TiMoN2 (P-3m1), +1.5% biaxial strain in the (0001) plane / PET-OMat-S (machine-learned potential) / volume 10 Å³/atom
Sc3AlO6 (Cm) / DFT (PBE) / volume 12 Å³/atom
Cr1 O9 W2 (Cmmm) / DFT (PBE) / volume 15 Å³/atom
S3 Ta1 Te1 Ti1 (P3m1) / PBE+D3(BJ) / volume 20 Å³/atom
Ga2 P1 Sb1 (P-4m2) / r2SCAN meta-GGA / volume 24 Å³/atom
Pb1 Se1 Sn1 Te1 (P4/mmm), +2% uniaxial strain along [110] / DFT (PBE) / volume 33 Å³/atom
Fe5 Mn4 Pt1 (P4/mmm) / DFT (PBEsol) / volume 11 Å³/atom
C2 Ge1 Sn3 (C2221) / DFT (PBEsol) / volume 20 Å³/atom